Fe2P2U (P4/nmm), +1.5% biaxial strain in (001), no Poisson relaxation by MACE-MPA-0 (machine-learned potential) → energy relative to the unstrained cell 6.780 meV/atom, mean in-plane stress, positive in tension 5.138 GPa
CaHfNa2Te4 (P2/m), +2% (010) biaxial strain by GGA-PBEsol → energy relative to the unstrained cell 4.428 meV/atom, mean in-plane stress, positive in tension 1.157 GPa
orthorhombic perovskite strontium molybdate(IV) (Imma), -0.75% uniaxial deformation along [001] by r2SCAN meta-GGA → energy relative to the unstrained cell 0.472 meV/atom, uniaxial stress, positive in tension -1.583 GPa
Cu2Ga2O5Se2Sr3 (I4/mmm), -0.5% uniaxial deformation along [100] by r2SCAN meta-GGA → energy relative to the unstrained cell 0.127 meV/atom, uniaxial stress, positive in tension -0.522 GPa
hexagonal diamond Si (P63/mmc), -3.6% biaxial strain in the (11-20) plane by SCC-DFTB (tight binding) → energy relative to the unstrained cell 36.14 meV/atom, mean in-plane stress, positive in tension -8.101 GPa
stannite copper cadmium tin selenide, -3% strain along [100], no Poisson relaxation by r2SCAN meta-GGA → energy relative to the unstrained cell 5.819 meV/atom, uniaxial stress, positive in tension -2.448 GPa
S2Se2Te2W3 (P3m1), -3% (0001) biaxial strain by vdW-DF-cx → energy relative to the unstrained cell 30.12 meV/atom, mean in-plane stress, positive in tension -7.822 GPa
CaPdPO6 (P312), -2.4% biaxial strain in the (0001) plane by r2SCAN meta-GGA → energy relative to the unstrained cell 15.42 meV/atom, mean in-plane stress, positive in tension -9.182 GPa